compound; symmetry; system; method; remark; result
tetragonal Hf5CN4; I4/mmm; (001) slab, 11.3 Å film; r2SCAN+SOC; doubtful: it includes the strain energy of another functional's geometry; specific surface energy 1.76 J/m²
orthorhombic Cu5Ge; Cmmm; (100) slab, 7.3 Å film; HSE; -; electron work function 4.55 eV
tetragonal SnAlZn2Ba; I4mm; -; r2SCAN+D3(BJ)+SOC; -; formation enthalpy -0.37 eV atom⁻¹
tetragonal In2YBa; P4/mmm; -; HISS; -; D(E) averaged from about 0.4 eV below to about 0.4 eV above EF 0.512 states/eV per atom
Sr2AgCuBiAs; Cm; -; PET-OMat-S (machine-learned potential); -; formation enthalpy -0.63 eV atom⁻¹
rhombohedral VMgI4; R-3m; Mg-site Li, 1 in 4; PBEsol+DMFT; -; "largest lasting magnetic moment of any d shell in the paramagnetic regime 3.065 μB; maximum instantaneous local moment of a d shell 3.175 μB"
rhombohedral MoTa7; R-3m; (11-20) slab, 11.5 Å film; r²SCAN; -; electron work function 4.79 eV
Ta2NbWS8; P-6m2; neutral Nb-on-Ta antisite, 36-atom cell; r2SCAN+D3(BJ); -; D(E) averaged from about 0.4 eV below to about 0.4 eV above EF 0.489 states/eV per atom
orthorhombic SnCd2O4; -; neutral Al interstitial defect, 28-atom cell, from the pure elements; HSE; doubtful: it includes the strain energy of another functional's geometry; E_f 1.65 eV
NiIrCr; -; thin (010)-oriented layer, about 8 Å thick (on the ordered crystal's own axes); DFT-LDA; -; D(E) averaged from about 0.2 eV below to about 0.2 eV above EF 0.982 states/eV per atom
trigonal VW3S7Te; P3m1; neutral missing W atom (site 3 of 3), 36-atom cell; PBEsol+DMFT; -; "largest lasting magnetic moment of any d shell in the paramagnetic regime 0.687 μB; maximum instantaneous local moment of a d shell 1.927 μB"
orthorhombic MgCa2S3; Immm; -; HSE; -; average volume per atom 21.3 Å^3/atom
Zn2NBr; Pna21; (100) surface, 9.3 Å film; GGA-PBEsol; -; "⟨dNN⟩ 1.995 Å; height difference between the highest and lowest nuclei in the film 7.671 Å; shortest interatomic distance 1.809 Å"
tetragonal Ru3WTi4; P4/mmm; Ti-site Zr (8-fold site), 1 in 16; r²SCAN; -; substitution energy 0.56 eV
tetragonal Ru3TaGe2; P4/mmm; (101) slab, 11.4 Å film; HSE; -; calculated band gap 0.00 eV
LaCrF6; Fm-3m; neutral Cr-on-La antisite, 32-atom cell, from the pure elements; BEEF-vdW; doubtful: it includes the strain energy of another functional's geometry; E_f 7.96 eV